We ran r2SCAN on a Ga atom (neighbours O at 1.78, 1.85, 1.89 and 1.89 Å; nearest metal In at 3.09 Å; 2.41 Å from the defect) at an O vacancy (charge +1; the missing O was bonded to 1 In and 2 Ga; nearest metals In at 1.4 Å, Ga at 2.0 Å, Ga at 2.4 Å, In at 3.3 Å and Zn at 3.5 Å) in amorphous In-Ga-Zn oxide (In:Ga:Zn = 2:3:1) (remark: a learned potential made the glass; this form is never the stable one in HSE06) and found that its s-channel spin population in the atom's projector augmented-wave sphere is -0.001 electrons, its p-electron spin moment of the atom within its PAW sphere is -0.002 electrons and its d spin density integrated over the atom's PAW sphere is 0.000 electrons.

When an O atom (bonded to 2 Ga and 1 Zn; 3.10 Å from the defect) at an O vacancy with one H 3.9 Å away (charge -1; as H on metal; the missing O was bonded to 4 Zn; the metals nearest to the vacant site are Zn at 1.6 Å, Zn at 1.8 Å, Zn at 1.9 Å, Zn at 2.1 Å and Zn at 2.9 Å) in a-GaZnO (Ga:Zn = 1:2) is calculated with r2SCAN (remark: such values missed their lab check; a learned potential made the glass; it may ionize in a larger cell; metals trap two of the electrons, and in HSE06 such forms are almost never as stable as charge +1), the C_Q(¹⁷O) is 4.29 MHz and the asymmetry parameter η of the electric field gradient tensor is 0.18.